Calculated properties

1. monoclinic HfO$_{2}$ [#14], interstitial cobalt, charge 0, spin 1/2, about C1 symmetry, nucleus: O with 4 Hf at 2.10 to 2.29 Å, 2.89 Å from the atom with the most spin: DD-PBE0 on HSE06 geometries a$_{iso}$(¹⁷O) 10.9 MHz, A$_{dip}$(¹⁷O) (A∥ = A$_{iso}$ + 2A_dip) 4.55 MHz, ¹⁷O NQCC 0.76 MHz, spin-up minus spin-down electron count in the atom's Voronoi cell -0.053 electrons
2. hydroxylated wurtzite ZnO(0001) with 5.6 bridging OH/nm², reaction O-ZnEt* + O3 → O-Zn(CH2CH2-OOOH)* (oxidant's insertion; following O-H* + ZnEt2 → O-ZnEt* + C2H6; the grafted Zn is bonded to one O and one OH of the surface), 1.08 nm² supercell: r²SCAN+rVV10 (remark: an electron probably moves on adsorption; its electronic state is in doubt; the polar slab has an unscreened field; the surface has already gained unpaired spins) ΔE$_{ZPE}$ of the intrinsic activation barrier (adsorbed state → TS) -0.15 eV, ZPE contribution to the adsorption energy of the precursor state before reaction 0.03 eV
3. a-In-Ga-O (cation ratio In:Ga = 3:1), O atom (bonded to 3 In at 2.06 to 2.11 Å) (the higher in coupling of 2 such), quenched sample no. 2, free of defects: r²SCAN with semicore states (remark: such values missed their lab check; a learned potential made the glass) ¹⁷O C_Q 5.54 MHz
4. amorphous indium gallium zinc oxide with an atomic ratio of In:Ga:Zn = 2:1:2, O atom (bonded to 2 In and 1 Zn; 3.37 Å from the defect) at interstitial H (charge -1; as a hydroxyl; nearest metals Zn at 2.3 Å, In at 2.5 Å, Zn at 2.5 Å, In at 2.6 Å and Ga at 2.7 Å): r2SCAN meta-GGA (remark: such values missed their lab check; a learned potential made the glass; it may ionize in a larger cell; metals trap two of the electrons, and in HSE06 such forms are almost never as stable as charge +1; includes a lasting rearrangement of the glass) ¹⁷O C_Q -2.04 MHz, η$_{Q}$ 0.88
5. Hf$_{0.5}$Zr$_{0.5}$O$_{2}$:(La,Ta) in the polar Pca2₁ phase, on 6.25% and 6.25% of cation sites respectively, stress-free, Hf$_{14}$Zr$_{14}$La$_{2}$Ta$_{2}$O$_{64}$ SQS supercell, one configuration: r2SCAN meta-GGA (remark: not checked against measurements) a 5.291 Å, b-axis lattice constant 5.089 Å, lattice constant c 5.113 Å
6. a free-standing (0001) film of 8 cation layers cut from α (corundum, R-3c) Al2O3, indexed on a 4.8 × 4.8 × 13.0 Å cell, with 1 NH3 taken up on each face per 20 Å² cell: one-shot HSE06 on r²SCAN+rVV10 orbitals and geometries (remark: not checked against measurements) surface energy (mean of both faces, relative to the crystal and free NH3 at 0 K) 0.87 J m⁻², energy relative to bulk corundum (α phase, R$\bar{3}$c) and isolated NH$_{3}$ at 0 K 133.1 meV per cation, ΔE$_{ads}$ per NH$_{3}$ vs. the bare slab (exothermic if negative) -1.062 eV
7. Σ19 (116)[1-10] symmetric tilt grain boundary in diamond-cubic Si: r2SCAN meta-GGA (remark: not checked against measurements) perfect-crystal cleavage energy for the planes of the boundary 3.84 J m⁻²
8. SiO$_{2}$ on strained Si$_{0.75}$Ge$_{0.25}$(110) lattice-matched in plane to Si, mean line of the regular Si atoms inside the amorphous SiO2 in a stack: PBEsol ΔSCF on HSE06 geometries (remark: one small model of the interface; the frozen core made Si's shifts 12% too large in test molecules; includes this model's interface dipole) Si 2p core-electron binding energy shift (ΔCEBE), with the Si$_{0.75}$Ge$_{0.25}$ interior average set to zero 3.64 eV
9. NH$_{2}$/NH-terminated amorphous Si$_{3}$N$_{4}$ (4.3 NH$_{2}$/nm², 4.3 NH/nm²), reaction [C5H7O2]* + Mo(NtBu)2(NMe2)2 → NMe2* + [C5H7O2]Mo(NtBu)2(NMe2) (Mo(NtBu)2(NMe2)2 = bis(tert-butylimido)bis(dimethylamido)molybdenum) at a full inhibitor layer of acetylacetone (enol) (bound by Hacac + NH2* → C5H7O2* + NH3; 3.4 per nm²), 1.16 nm² supercell, gas pressure 10 Pa: transition-state theory on ωB97M-V//r²SCAN+rVV10 (remark: not checked against measurements; crowded by its periodic images; from a constrained structure, not a true saddle; its edge-sharing tetrahedra may be unusually reactive; one patch of a glass that a learned potential made; the slab has a lower form; with estimated vibrations) Arrhenius activation energy at 250 °C, relative to the adsorbed state 5.46 eV, log10 of the first-order rate constant for reaction of the adsorbed species, in s⁻¹, at 250 °C -42.0
10. a-SiO$_{2}$ slab with 4.1 surface OH per nm², reaction O-H* + MoO2Cl2 → O-MoO2Cl* + HCl at a full inhibitor layer of acetic acid (bound by AcOH + OH* → C2H3O2* + H2O; 3.4 per nm²), 1.45 nm² supercell, gas pressure 10 Pa: transition-state theory on HSE06-D3(BJ)//r²SCAN+rVV10 (remark: not checked against measurements; one patch of a glass that a learned potential made; the slab has a lower form; with estimated vibrations) Arrhenius activation energy at 400 °C, relative to the adsorbed state 1.48 eV, log10 of the first-order rate constant for reaction of the adsorbed species, in s⁻¹, at 400 °C 2.1, common logarithm of the rate coefficient for the reverse process (per second) at 400 °C 7.6, base-10 logarithm of the reactive sticking coefficient, 400 °C -9.9
11. one Fe adatom on freestanding monolayer h-BN with a ring vacancy of six atoms whose 6 edge atoms each bear one H: rev-vdW-DF2 on r²SCAN+rVV10 geometries (remark: not checked against measurements; a lower path may be missing; assumes that the spin changes freely) penetration barrier through the sheet from the landing site 0.42 eV
12. clean Cu(111) surface, surface Cu atom (bonded to 9 Cu, and to C of the adsorbate; 0.1 Å above the adsorbate-free surface's top heavy atom; one of 2 alike) beside the adsorbed product of the step RuCp2 → Ru(C5H5)* + C5H5*, 1.14 nm⁻² coverage: PBEsol ΔSCF on r²SCAN+rVV10 geometries (remark: its lab check passed, but had no case like this; the product may have lower forms) Cu 2p3/2 core-level binding energy relative to E$_{F}$ (calibrated against one experimental peak) 932.78 eV, Cu 2p3/2 binding energy shift relative to the substrate peak -0.03 eV
13. amorphous In-Ga-Zn oxide (In:Ga:Zn = 5:1:6), O atom (bonded to 3 In and 1 Zn; 3.38 Å from the defect) at an O vacancy (charge +2; the missing O was bonded to 1 In, 1 Ga and 1 Zn; nearest metals Zn at 2.4 Å, Ga at 2.7 Å, In at 2.8 Å, Zn at 3.2 Å and Zn at 3.3 Å): HSE06 on r²SCAN geometries (remark: such values missed their lab check; a learned potential made the glass) ¹⁷O C_Q -1.84 MHz
14. SiBCN glass (H atomic fraction 8%, model stoichiometry Si$_{28}$B$_{24}$N$_{54}$C$_{8}$H$_{10}$), reaction B-N + HF → B-F + H-N of one molecule with one B-N bond, at one 1.44 Å bond picked for a low transition state, with the attacked B bonded to 3 N, and the leaving N to 1 H, 1 B and 1 Si at angles of 116° and 118° to the bond: transition-state theory on r²SCAN+rVV10 (remark: not checked against measurements; the glass is a bond-switching model; this glass's gap and easiest reactions may be those of defects; may be several orders of magnitude too high; the highest of 2 saddles; the attacked bond doesn't fully break; no tunnelling or back reaction) log10(k/s⁻¹) at 25 °C, with the molecule already next to the bond 4.8, log10 of the number of reactions per bond per second at 25 °C when equilibrated with the gas at 1 bar 4.8
15. Ru(C5H5)2 adsorbed on the clean Ni(111) surface, adsorbed as the whole molecule, 1.20 per square nanometre: r²SCAN+rVV10 (remark: at best metastable, as a reacted form is lower in r2SCAN+rVV10) minimum C-Ni distance between adsorbate C and surface Ni 2.61 Å, largest adsorption-induced change in C-C bond length 0.010 Å
16. clean Rh(111) surface, surface Rh atom (bonded to H and 9 Rh, and to S of the adsorbate; 0.1 Å above the adsorbate-free surface's top heavy atom; one of 2 alike) beside reacted H2S (split into S (on Rh) and 2 × H (on Rh)), 1.01 nm⁻² coverage: r²SCAN ΔSCF on r²SCAN+rVV10 geometries (remark: other products may be lower) Rh 3d5/2 core-level binding energy relative to E$_{F}$ (calibrated against one experimental peak) 307.14 eV, Rh 3d5/2 binding energy shift relative to the substrate peak -0.08 eV, initial-state term of ΔE$_{B}$(Rh 3d5/2) relative to the substrate line -0.25 eV, final-state contribution to the Rh 3d5/2 core-level shift relative to the substrate peak 0.17 eV
17. anatase TiO$_{2}$(101) without adsorbates, etch step *Ti + *OH + HCl(g) → *Ti-Cl + H2O(g) (HCl turning OH into H2O; once the site has reacted with 1 HCl), 1.16 nm² supercell: r²SCAN+rVV10 (remark: not checked against measurements; the barrier may be largely the molecule's release from another site) intrinsic activation energy (relative to the adsorbed reactant) 0.55 eV, ΔE$_{TS}$ (relative to the separated reactants) -0.19 eV, E$_{TS}$ − E$_{products}$(ads) 0.51 eV, overall activation energy with desorption included, taken as the largest climb from any state to a later one 0.80 eV
18. Ge, carbon substitutional: r2SCAN meta-GGA Bader charge of the C atom in charge state 0 -1.19 e
19. an O vacancy with added S near the interface of amorphous SiO2 on amorphous InGaZnO4, 1.3 Å into the amorphous InGaZnO4 from interface 1: HSE06 hybrid DFT (remark: one site in one model; a lower structure may be missing; not checked against measurements) dissociation energy for release of a free S atom, E$_{F}$ = E$_{CBM}$ of a-InGaZnO$_{4}$ 3.83 eV
20. B-Nb$_{2}$O$_{5}$ [#15], oxygen-site arsenic, 2-coordinate 8f site with Nb neighbors at d$_{mean}$ = 1.94 Å, in the growth limit that most favors the defect, μ_As = 0 eV and μ_O = -3.19 eV taking the pure elements as zero: r²SCAN with HSE06 band edges (remark: a lower state may be missing; an unsure finite-size correction; not checked against measurements) E$_{form}$ at the VBM (q = +5) -12.75 eV
21. polar orthorhombic (Pca21) ZrO$_{2}$ with Ge on 6.25% of the cation sites, (111) layer under equibiaxial strain of 0%, one Zr$_{30}$Ge$_{2}$O$_{64}$ special quasi-random cell, domain-wall-free switching with interchange of spacer and polar sublayers: r2SCAN meta-GGA (remark: the same calculation in r2SCAN+rVV10 missed its lab check; real films switch at far lower fields) intrinsic E$_{c}$ from the steepest slope of the path (forward) 5.9 MV/cm, homogeneous-switching coercive field from the path's steepest slope, backward 5.9 MV/cm
22. amorphous sp²-bonded BN, one H2 molecule, at one cell's bottleneck, in a ring of 8 B and 8 N atoms, centred 2.03 Å from the nearest atom of the undisturbed glass, closest contact H to B 2.16 Å, at the transition state: r²SCAN+rVV10 (remark: the glass is a bond-switching model; for the intact gas, which may also react with the glass) harmonic wavenumber ν̃ of the highest-frequency guest mode in a rigid glass matrix 4400 cm⁻¹, harmonic wavenumber ν̃ of the 2nd highest guest mode in a rigid glass matrix 850 cm⁻¹, 3rd highest harmonic normal-mode frequency of the gas species with the glass network fixed 610 cm⁻¹, 4th highest harmonic eigenfrequency of the guest with the glass immobilised 400 cm⁻¹, 5th highest harmonic eigenfrequency of the guest with the glass immobilised 210 cm⁻¹
23. gaseous CoCl(tmeda), name: chloro(tetramethylethylenediamine)cobalt: binary-encounter-Bethe (BEB) theory on Hartree-Fock orbitals with an ωB97M-V threshold (remark: not checked against measurements; its ionization threshold is unsure; Hartree-Fock's electronic state may differ from DFT's) maximum total electron-impact ionization cross section 25.3 Å², E(σ$_{max}$) for electron-impact ionization 80 eV
24. CCCHCHCCHO* + O* → CCCHCHCCO* + OH* on Mo(111): r²SCAN+rVV10//rev-vdW-DF2 (remark: not checked against measurements) reaction energy relative to isolated adsorbed species, without coadsorbate interactions -0.01 eV